First-principles data

According to PBEsol on HSE06 geometries, a Zr_Hf-Ta_Hf pair in ferroelectric orthorhombic HfO2 (charge -1, spin 1, about C1 symmetry, nucleus: O with 2 Hf at 2.11 to 2.15 Å, 1 Ta at 2.18 Å and 1 Zr at 2.24 Å, 2.18 Å from the atom with the most spin) (remark: the electron may be partly the host's own) has an isotropic ¹⁷O hyperfine coupling a of 0.68 MHz, an axial ¹⁷O hyperfine coupling b (A∥ = a + 2b) of 2.16 MHz, a quadrupole coupling eQVzz/h of ¹⁷O of -1.80 MHz and a net spin on the atom (in its Voronoi cell) of 0.081 electrons.